Simulation summary

* Mg2CrN3 [Cmc21], Cr and Mg on each other's sites, charge: 0: r2SCAN meta-GGA defect formation energy E_form of a closely spaced antisite pair 1.40 eV
* ordered CdTe0.875Se0.125 [No. 216], Cd–Te antisite pair, charge: 0: r²SCAN+rVV10 (remark: ends as another defect, in which an exchanged atom lies far from the site that it was given) defect formation energy E_form of a closely spaced antisite pair 4.07 eV